Simulation summary

PET-OMAD-S (machine-learned potential) run on orthorhombic Ta2NbAsN2 (Amm2, No. 38) finished: Hill-averaged shear modulus G_H = 146.6 GPa, Hill-averaged Young's modulus = 369.6 GPa, Hill-averaged Poisson ratio = 0.261, longitudinal sound velocity v_l (polycrystalline) = 6.125 km s⁻¹, transverse acoustic velocity v_T in polycrystalline form = 3.484 km s⁻¹, Θ_D (elastic) = 493.1 K
PBEsol run on monoclinic InAl2GaAsBi3 (Pm, No. 6) finished: Hill-averaged shear modulus G_H = 19.20 GPa, Hill-averaged Young's modulus = 50.46 GPa, Hill-averaged Poisson ratio = 0.314, longitudinal sound velocity v_l (polycrystalline) = 3.341 km s⁻¹, transverse acoustic velocity v_T in polycrystalline form = 1.741 km s⁻¹, Θ_D (elastic) = 185.0 K
SevenNet-0 (machine-learned potential) run on orthorhombic Hf2MoSi6 (C222, No. 21) finished: Hill-averaged shear modulus G_H = 51.58 GPa, Hill-averaged Young's modulus = 140.1 GPa, Hill-averaged Poisson ratio = 0.358, longitudinal sound velocity v_l (polycrystalline) = 5.548 km s⁻¹, transverse acoustic velocity v_T in polycrystalline form = 2.612 km s⁻¹, Θ_D (elastic) = 353.6 K
MACE-MPA-0 (machine-learned potential) run on cubic Co2CuAl (Fm-3m, No. 225) finished: Hill-averaged shear modulus G_H = 64.92 GPa, Hill-averaged Young's modulus = 172.9 GPa, elastic tensor component C11 = 203.8 GPa, elastic tensor component C12 = 154.8 GPa, elastic tensor component C44 = 121.6 GPa, Hill-averaged Poisson ratio = 0.332
PET-OMAD-S (machine-learned potential) run on triclinic Ag2Hg2Sc2TeS5 (P1, No. 1) finished: Hill-averaged shear modulus G_H = 9.33 GPa, Hill-averaged Young's modulus = 26.48 GPa, Hill-averaged Poisson ratio = 0.420, longitudinal sound velocity v_l (polycrystalline) = 3.506 km s⁻¹, transverse acoustic velocity v_T in polycrystalline form = 1.305 km s⁻¹, Θ_D (elastic) = 150.5 K
rVV10 run on monoclinic Hg4At3Br5 (Cm, No. 8) finished: Hill-averaged shear modulus G_H = 5.65 GPa, Hill-averaged Young's modulus = 14.90 GPa, ω_max(Γ) of the simulation cell = 197.4 cm⁻¹, mixing energy relative to HgAt2 and HgBr2 in the Cmc21 structure = 7.073 meV atom⁻¹, Hill-averaged Poisson ratio = 0.320
PET-OMat-S (machine-learned potential) run on orthorhombic HfZr2In9 (Fmmm, No. 69) finished: Hill-averaged shear modulus G_H = 37.79 GPa, Hill-averaged Young's modulus = 94.29 GPa, ω_max(Γ) of the simulation cell = 175.4 cm⁻¹, mixing energy relative to ZrIn3 and HfIn3 in the I4/mmm structure = 1.657 meV atom⁻¹, Hill-averaged Poisson ratio = 0.248, longitudinal sound velocity v_l (polycrystalline) = 3.651 km s⁻¹
PBEsol run on tetragonal MgAu2SnTe4 (I-4, No. 82) finished: Hill-averaged shear modulus G_H = 13.22 GPa, Hill-averaged Young's modulus = 36.32 GPa, elastic tensor component C11 = 58.39 GPa, elastic tensor component C12 = 42.28 GPa, elastic tensor component C13 = 42.40 GPa, elastic tensor component C33 = 58.65 GPa
PET-OMat-S (machine-learned potential) run on trigonal GeSi4C4Sn (P3m1, No. 156) finished: Hill-averaged shear modulus G_H = 56.47 GPa, Hill-averaged Young's modulus = 149.1 GPa, elastic tensor component C11 = 200.4 GPa, elastic tensor component C12 = 95.11 GPa, elastic tensor component C13 = 105.3 GPa, elastic tensor component C33 = 239.6 GPa
PET-OMat-S (machine-learned potential) run on orthorhombic ZrTiNi6 (Cmmm, No. 65) finished: Hill-averaged shear modulus G_H = 74.04 GPa, Hill-averaged Young's modulus = 194.8 GPa, ω_max(Γ) of the simulation cell = 255.4 cm⁻¹, mixing energy relative to TiNi3 and ZrNi3 in the I4/mmm structure = 10.90 meV atom⁻¹, Hill-averaged Poisson ratio = 0.316, longitudinal sound velocity v_l (polycrystalline) = 5.795 km s⁻¹
MACE-MPA-0 (machine-learned potential) run on trigonal ZrHfNb2N4 (P3m1, No. 156) finished: Hill-averaged shear modulus G_H = 175.2 GPa, Hill-averaged Young's modulus = 443.5 GPa, elastic tensor component C11 = 559.8 GPa, elastic tensor component C12 = 177.1 GPa, elastic tensor component C13 = 206.0 GPa, elastic tensor component C33 = 538.7 GPa
EAM (force field) run on MgTi2Pd3 (P4/mmm) (remark: doubtful: it relaxed to a cell whose proportions differ from the given one's by over 8%) finished: Hill-averaged shear modulus G_H = 30.66 GPa, Hill-averaged Young's modulus = 84.06 GPa, elastic tensor component C11 = 159.9 GPa, elastic tensor component C12 = 60.40 GPa, elastic tensor component C13 = 100.7 GPa, elastic tensor component C33 = 135.9 GPa
SevenNet-0 (machine-learned potential) run on monoclinic Pb4SSe2Te (P2/m, No. 10) finished: Hill-averaged shear modulus G_H = 18.55 GPa, Hill-averaged Young's modulus = 48.47 GPa, Hill-averaged Poisson ratio = 0.306, longitudinal sound velocity v_l (polycrystalline) = 2.927 km s⁻¹, transverse acoustic velocity v_T in polycrystalline form = 1.547 km s⁻¹, Θ_D (elastic) = 164.5 K
MACE-MPA-0 (machine-learned potential) run on orthorhombic CaScNi2Al4 (Amm2, No. 38) finished: Hill-averaged shear modulus G_H = 52.11 GPa, Hill-averaged Young's modulus = 128.0 GPa, Hill-averaged Poisson ratio = 0.228, longitudinal sound velocity v_l (polycrystalline) = 6.231 km s⁻¹, transverse acoustic velocity v_T in polycrystalline form = 3.700 km s⁻¹, Θ_D (elastic) = 475.1 K
SevenNet-0 (machine-learned potential) run on tetragonal PdIn2 (I4/mcm, No. 140) finished: Hill-averaged shear modulus G_H = 14.30 GPa, Hill-averaged Young's modulus = 40.41 GPa, elastic tensor component C11 = 103.7 GPa, elastic tensor component C12 = 71.74 GPa, elastic tensor component C13 = 68.62 GPa, elastic tensor component C33 = 83.20 GPa
PET-OMat-S (machine-learned potential) run on ScY2N3 (Immm) finished: Hill-averaged shear modulus G_H = 123.7 GPa, Hill-averaged Young's modulus = 296.4 GPa, Hill-averaged Poisson ratio = 0.198, longitudinal sound velocity v_l (polycrystalline) = 7.833 km s⁻¹, transverse acoustic velocity v_T in polycrystalline form = 4.808 km s⁻¹, Θ_D (elastic) = 660.4 K
SevenNet-0 (machine-learned potential) run on cubic La3SnO (Pm-3m, No. 221) finished: Hill-averaged shear modulus G_H = 14.31 GPa, Hill-averaged Young's modulus = 40.05 GPa, elastic tensor component C11 = 95.77 GPa, elastic tensor component C12 = 52.11 GPa, elastic tensor component C44 = 10.71 GPa, Hill-averaged Poisson ratio = 0.400
MACE-MPA-0 (machine-learned potential) run on monoclinic Cu4TaNb3O12 (C2, No. 5) finished: Hill-averaged shear modulus G_H = 24.11 GPa, Hill-averaged Young's modulus = 63.72 GPa, ω_max(Γ) of the simulation cell = 866.0 cm⁻¹, mixing energy relative to CuNbO3 and CuTaO3 in the C2/m structure = -1.243 meV atom⁻¹, Hill-averaged Poisson ratio = 0.321, longitudinal sound velocity v_l (polycrystalline) = 4.218 km s⁻¹
MACE-MPA-0 (machine-learned potential) run on RbK2P (Fm-3m) finished: Hill-averaged shear modulus G_H = 10.04 GPa, Hill-averaged Young's modulus = 26.56 GPa, elastic tensor component C11 = 32.59 GPa, elastic tensor component C12 = 21.09 GPa, elastic tensor component C44 = 14.59 GPa, Hill-averaged Poisson ratio = 0.322
PET-OMat-S (machine-learned potential) run on KAg3HfSe4 (P-43m) finished: Hill-averaged shear modulus G_H = 4.79 GPa, Hill-averaged Young's modulus = 13.60 GPa, elastic tensor component C11 = 42.98 GPa, elastic tensor component C12 = 20.58 GPa, elastic tensor component C44 = 2.49 GPa, Hill-averaged Poisson ratio = 0.419
SevenNet-l3i5 (machine-learned potential) run on KGaSiSeS3 (P1) finished: Hill-averaged shear modulus G_H = 7.70 GPa, Hill-averaged Young's modulus = 20.77 GPa, Hill-averaged Poisson ratio = 0.349, longitudinal sound velocity v_l (polycrystalline) = 3.556 km s⁻¹, transverse acoustic velocity v_T in polycrystalline form = 1.713 km s⁻¹, Θ_D (elastic) = 188.3 K
SevenNet-l3i5 (machine-learned potential) run on rhombohedral Pb4CdS4Se (R3m, No. 160) finished: Hill-averaged shear modulus G_H = 19.86 GPa, Hill-averaged Young's modulus = 52.30 GPa, elastic tensor component C11 = 74.98 GPa, elastic tensor component C12 = 39.40 GPa, elastic tensor component C13 = 35.42 GPa, elastic tensor component C33 = 60.91 GPa
PET-MAD-S 1.6 (machine-learned potential) run on rhombohedral CdZn3Se3Te (R3m, No. 160) finished: Hill-averaged shear modulus G_H = 24.00 GPa, Hill-averaged Young's modulus = 62.54 GPa, elastic tensor component C11 = 91.64 GPa, elastic tensor component C12 = 38.19 GPa, elastic tensor component C13 = 30.69 GPa, elastic tensor component C33 = 94.41 GPa
SevenNet-0 (machine-learned potential) run on orthorhombic SrCaAl4Pt2Pb2 (Amm2, No. 38) (remark: doubtful: it relaxed to a cell whose proportions differ from the given one's by over 8%) finished: Hill-averaged shear modulus G_H = 13.20 GPa, Hill-averaged Young's modulus = 35.97 GPa, ω_max(Γ) of the simulation cell = 337.3 cm⁻¹, mixing energy relative to SrAl2PtPb and CaAl2PtPb in the I4mm structure = 4.840 meV atom⁻¹, Hill-averaged Poisson ratio = 0.362, longitudinal sound velocity v_l (polycrystalline) = 2.869 km s⁻¹